DFT results

Na3AlP2 [Ibam], temperature: 300 / r2SCAN / Γ_4ph/Γ_total of heat-carrying phonons at room temperature (r2SCAN, BTE) 19 %
LuSF [Pnma], temperature: 300 / r2SCAN / Γ_4ph/Γ_total of heat-carrying phonons at room temperature (r2SCAN, BTE) 4 % / MFP below which phonons contribute 50% of κ_lat at room temperature (r²SCAN, BTE) 34.7 nm
LiAlF4 [C2/c], temperature: 300 / r2SCAN / Γ_4ph/Γ_total of heat-carrying phonons at room temperature (r2SCAN, BTE) 14 % / MFP below which phonons contribute 50% of κ_lat at room temperature (r²SCAN, BTE) 6.9 nm
RbInBr2F2 [P4/mmm], temperature: 300 / r2SCAN / Γ_4ph/Γ_total of heat-carrying phonons at room temperature (r2SCAN, BTE) 19 % / MFP below which phonons contribute 50% of κ_lat at room temperature (r²SCAN, BTE) 3.4 nm
clinopyroxene ZnSiO3 [C2/c] / r2SCAN / Γ_4ph/Γ_total of heat-carrying phonons at room temperature (r2SCAN, BTE) 18 %
ThNF [R-3m], temperature: 300 / r2SCAN / Γ_4ph/Γ_total of heat-carrying phonons at room temperature (r2SCAN, BTE) 4 % / MFP below which phonons contribute 50% of κ_lat at room temperature (r²SCAN, BTE) 37.2 nm
BiSbO3 [P21/c], temperature: 300 / r2SCAN / Γ_4ph/Γ_total of heat-carrying phonons at room temperature (r2SCAN, BTE) 12 % / MFP below which phonons contribute 50% of κ_lat at room temperature (r²SCAN, BTE) 13.2 nm
wolframite-type GaTaO4, temperature: 300, grain: 20 / r2SCAN / Γ_4ph/Γ_total of heat-carrying phonons at room temperature (r2SCAN, BTE) 3 % / MFP below which phonons contribute 50% of κ_lat at room temperature (r²SCAN, BTE) 38.9 nm
marcasite FeS2 [Pnnm], temperature: 300, grain: 50 / r2SCAN / Γ_4ph/Γ_total of heat-carrying phonons at room temperature (r2SCAN, BTE) 7 % / MFP below which phonons contribute 50% of κ_lat at room temperature (r²SCAN, BTE) 58.2 nm / r2SCAN lattice thermal conductivity for 50 nm grains normalized to the bulk value at room temperature 45 %
GaRhO3 [P63/mmc], temperature: 300, grain: 20 / r2SCAN / Γ_4ph/Γ_total of heat-carrying phonons at room temperature (r2SCAN, BTE) 5 % / MFP below which phonons contribute 50% of κ_lat at room temperature (r²SCAN, BTE) 105.4 nm
LiThCuP2 [P-3m1], temperature: 300 / r2SCAN / Γ_4ph/Γ_total of heat-carrying phonons at room temperature (r2SCAN, BTE) 23 % / MFP below which phonons contribute 50% of κ_lat at room temperature (r²SCAN, BTE) 22.4 nm
MgNb2O4 [Imm2], temperature: 300 / r2SCAN / Γ_4ph/Γ_total of heat-carrying phonons at room temperature (r2SCAN, BTE) 3 % / MFP below which phonons contribute 50% of κ_lat at room temperature (r²SCAN, BTE) 36.6 nm
CsNa2Ag3Sb2 [R-3m], temperature: 300 / r2SCAN+rVV10 / Γ_4ph/Γ_total of heat-carrying phonons at room temperature (r2SCAN, BTE) 16 % / MFP below which phonons contribute 50% of κ_lat at room temperature (r²SCAN, BTE) 8.3 nm
Na2Zn5Sc2S9 [P3m1], temperature: 300 / r2SCAN / Γ_4ph/Γ_total of heat-carrying phonons at room temperature (r2SCAN, BTE) 9 % / MFP below which phonons contribute 50% of κ_lat at room temperature (r²SCAN, BTE) 25.9 nm
ZrIBr [P-3m1], temperature: 300 / r2SCAN+rVV10 / Γ_4ph/Γ_total of heat-carrying phonons at room temperature (r2SCAN, BTE) 4 % / MFP below which phonons contribute 50% of κ_lat at room temperature (r²SCAN, BTE) 57.9 nm
PtHfSe2S2 [P-3m1], temperature: 300 / r2SCAN+D4 / Γ_4ph/Γ_total of heat-carrying phonons at room temperature (r2SCAN, BTE) 6 % / MFP below which phonons contribute 50% of κ_lat at room temperature (r²SCAN, BTE) 127.0 nm
Ba2As3P4Br [P21/m], temperature: 300 / r2SCAN+rVV10 / Γ_4ph/Γ_total of heat-carrying phonons at room temperature (r2SCAN, BTE) 19 % / MFP below which phonons contribute 50% of κ_lat at room temperature (r²SCAN, BTE) 9.2 nm
CsNaZrF6 [F-43m], temperature: 300 / r2SCAN / Γ_4ph/Γ_total of heat-carrying phonons at room temperature (r2SCAN, BTE) 22 % / MFP below which phonons contribute 50% of κ_lat at room temperature (r²SCAN, BTE) 17.6 nm
IrPS [P213], temperature: 300 / r2SCAN / Γ_4ph/Γ_total of heat-carrying phonons at room temperature (r2SCAN, BTE) 2 % / MFP below which phonons contribute 50% of κ_lat at room temperature (r²SCAN, BTE) 250.9 nm
AuBiAs6P8 [Pnma], temperature: 300 / r2SCAN / Γ_4ph/Γ_total of heat-carrying phonons at room temperature (r2SCAN, BTE) 18 % / MFP below which phonons contribute 50% of κ_lat at room temperature (r²SCAN, BTE) 5.0 nm
Ge2ON2 [Pbcn], temperature: 300 / r2SCAN / Γ_4ph/Γ_total of heat-carrying phonons at room temperature (r2SCAN, BTE) 17 % / MFP below which phonons contribute 50% of κ_lat at room temperature (r²SCAN, BTE) 239.4 nm
KIrS2 [R-3m], temperature: 300 / r2SCAN / Γ_4ph/Γ_total of heat-carrying phonons at room temperature (r2SCAN, BTE) 18 % / MFP below which phonons contribute 50% of κ_lat at room temperature (r²SCAN, BTE) 61.5 nm
ZnAu2O4 [C2/c], temperature: 300 / r2SCAN / Γ_4ph/Γ_total of heat-carrying phonons at room temperature (r2SCAN, BTE) 24 % / MFP below which phonons contribute 50% of κ_lat at room temperature (r²SCAN, BTE) 9.5 nm
PbAs2O6 [P-31m], temperature: 300 / r2SCAN / Γ_4ph/Γ_total of heat-carrying phonons at room temperature (r2SCAN, BTE) 9 % / MFP below which phonons contribute 50% of κ_lat at room temperature (r²SCAN, BTE) 12.5 nm
La2O2Te [I4/mmm], temperature: 300 / r2SCAN / Γ_4ph/Γ_total of heat-carrying phonons at room temperature (r2SCAN, BTE) 13 % / MFP below which phonons contribute 50% of κ_lat at room temperature (r²SCAN, BTE) 25.8 nm
BiAuO3 [Pnma], temperature: 300 / r2SCAN / Γ_4ph/Γ_total of heat-carrying phonons at room temperature (r2SCAN, BTE) 9 % / MFP below which phonons contribute 50% of κ_lat at room temperature (r²SCAN, BTE) 34.9 nm
HgIn2S4 thiospinel, temperature: 300 / r2SCAN / Γ_4ph/Γ_total of heat-carrying phonons at room temperature (r2SCAN, BTE) 14 % / MFP below which phonons contribute 50% of κ_lat at room temperature (r²SCAN, BTE) 10.5 nm
hexagonal Y2O2S, temperature: 300 / r2SCAN / Γ_4ph/Γ_total of heat-carrying phonons at room temperature (r2SCAN, BTE) 3 % / MFP below which phonons contribute 50% of κ_lat at room temperature (r²SCAN, BTE) 57.7 nm
CdCrO4 [Cmcm], temperature: 300 / r2SCAN / Γ_4ph/Γ_total of heat-carrying phonons at room temperature (r2SCAN, BTE) 18 % / MFP below which phonons contribute 50% of κ_lat at room temperature (r²SCAN, BTE) 29.2 nm
Rb4UO5 [I4], temperature: 300 / r2SCAN / Γ_4ph/Γ_total of heat-carrying phonons at room temperature (r2SCAN, BTE) 10 % / MFP below which phonons contribute 50% of κ_lat at room temperature (r²SCAN, BTE) 23.0 nm
Pb2MgWO6 [Pmn21], temperature: 300 / r2SCAN / Γ_4ph/Γ_total of heat-carrying phonons at room temperature (r2SCAN, BTE) 15 % / MFP below which phonons contribute 50% of κ_lat at room temperature (r²SCAN, BTE) 8.2 nm
AlSiP3 [Pnma] / r2SCAN / Γ_4ph/Γ_total of heat-carrying phonons at room temperature (r2SCAN, BTE) 6 %